Computed values

With r²SCAN, we obtain for Ca on Ga's site next to F on O's site in beta-Ga2O3 in C2/m (charge 0, on the O site with 3 Ga at 1.84 to 1.94 Å and the Ga site with 6 O at 1.94 to 2.07 Å) (remark: such values missed their lab check) an initial-state chemical shift of the oxygen 1s binding energy for one atom 2.4 Å from the centre of the defect, referenced to the perfect lattice of -0.24 eV, an O 1s binding energy shift from the defect-free crystal in the initial-state approximation, for one atom 2.5 Å from the defect centre (lower value of 2 site types at this distance) of -0.87 eV, an initial-state chemical shift of the oxygen 1s binding energy, referenced to the perfect lattice, for the atom with the higher value of 2 distinct kinds lying 2.5 Å from the centre of the defect of -0.52 eV, an initial-state chemical shift of the oxygen 1s binding energy for one atom 2.7 Å from the centre of the defect, referenced to the perfect lattice of -0.79 eV, an initial-state chemical shift of the oxygen 1s binding energy for one atom 2.8 Å from the centre of the defect, referenced to the perfect lattice of 0.50 eV and an initial-state chemical shift of the oxygen 1s binding energy for one atom 3.0 Å from the centre of the defect, referenced to the perfect lattice of 0.17 eV.
With r²SCAN, we obtain for the carbon–tungsten complex (C_{O}–W_{Hf}) in monoclinic HfO2 in P21/c (q = +2, 3-fold coordinated O site, host O–Hf bond lengths 2.04–2.14 Å) (remark: such values missed their lab check) an initial-state chemical shift of the oxygen 1s binding energy for one atom 1.6 Å from the centre of the defect, referenced to the perfect lattice of 2.78 eV, an O 1s binding energy shift from the defect-free crystal in the initial-state approximation, for one atom 2.2 Å from the defect centre (lower value of 2 site types at this distance) of 0.71 eV, an initial-state chemical shift of the oxygen 1s binding energy, referenced to the perfect lattice, for the atom with the higher value of 2 distinct kinds lying 2.2 Å from the centre of the defect of 1.14 eV, an initial-state chemical shift of the oxygen 1s binding energy for one atom 2.3 Å from the centre of the defect, referenced to the perfect lattice of 0.86 eV, an initial-state chemical shift of the oxygen 1s binding energy for one atom 2.8 Å from the centre of the defect, referenced to the perfect lattice of 0.98 eV and an initial-state chemical shift of the oxygen 1s binding energy for one atom 2.9 Å from the centre of the defect, referenced to the perfect lattice of 0.73 eV.